Computed values

formula & space group & theory & ΔE_hull [meV atom⁻¹] & cohesive energy (E_coh) [eV per atom] & crystallographic density D_x [g cm⁻³] \\
\hline
K₂NaYF₆ & Fm3̄m & r2SCAN & 50 & 4.77 & 3.04 \\